Computed values

ωB97M-V/SMD//B3LYP-D4 run on hydrolytic cleavage in water of the silicon–fluorine bond on a halogen-etched silicon surface modeled as a Si(SiH3)3–F cluster, no further explicit waters, etchant at 1 mol/L, direct path with no adduct (remark: this method missed its lab check) finished: Eel(reactant complex) − Eel(separated reactants) = -19.6 kJ mol⁻¹, ΔEel of the TS relative to the separated reactants, concerted Si-O formation, Si-F breaking and H transfer = 91.7 kJ mol⁻¹, ΔEel(separated reactants → product complex) = 10.1 kJ mol⁻¹
ωB97M-V/SMD//B3LYP-D4 run on H3O⁺-assisted hydrolysis of SiF3–OSiH3 (a cluster mimicking SiO2) at the Si–O bond in water, 6 further explicit waters, etchant at 1 mol/L, associative path (remark: this method missed its lab check; probably too high, as the hydronium must stay beside the bond) finished: Eel(reactant complex) − Eel(separated reactants) = -29.2 kJ mol⁻¹, electronic energy of the first transition state (Si-O bond formation) relative to the separated reactants = -26.6 kJ mol⁻¹, ΔE_elec of the first intermediate (adduct) vs. separated reactants = -45.1 kJ mol⁻¹, electronic energy of TS2 (H transfer) relative to the separated reactants = -40.0 kJ mol⁻¹, relative electronic energy of the second intermediate (adduct, separated reactants set to zero) = -46.5 kJ mol⁻¹, electronic energy of TS3 (H transfer) relative to the separated reactants = -21.9 kJ mol⁻¹
ωB97M-V/SMD//B3LYP-D4 run on the aqueous cleavage of the Si-O bond of Si(C6H5)(OH)2-OSiH3 (a cluster model of a low-k film or a silane's monolayer) by acid hydrolysis with H3O⁺, 3 further explicit waters, etchant at 1 mol/L, associative path (remark: this method missed its lab check; probably too high, as the hydronium must stay beside the bond) finished: Eel(reactant complex) − Eel(separated reactants) = -45.3 kJ mol⁻¹, electronic energy of the first saddle point (Si–O bond making with H transfer) relative to the separated-reactant asymptote = 13.8 kJ mol⁻¹, electronic energy of the adduct intermediate relative to the separated reactants = 10.8 kJ mol⁻¹, electronic energy of the second transition state (Si–O bond breaking with hydrogen transfer) with respect to the isolated reactants = 17.2 kJ mol⁻¹, ΔEel(separated reactants → product complex) = -25.3 kJ mol⁻¹
ωB97M-V/SMD//B3LYP-D4 run on Si-Si bond oxidation by H2O2 in water (silicon cluster model Si(SiH3)(OH)2-SiH3), 4 further explicit waters, etchant at 1 mol/L, multistep oxidation (remark: this method missed its lab check) finished: Eel(reactant complex) − Eel(separated reactants) = -41.4 kJ mol⁻¹, electronic energy of the first saddle point (Si–O bond making with H transfer) relative to the separated-reactant asymptote = 6.9 kJ mol⁻¹, electronic energy of the adduct intermediate relative to the separated reactants = 4.9 kJ mol⁻¹, TS2 electronic energy relative to the reactant asymptote, concerted Si-O formation, Si-Si and O-O cleavage with H transfer = 32.7 kJ mol⁻¹, ΔEel(separated reactants → product complex) = -589.6 kJ mol⁻¹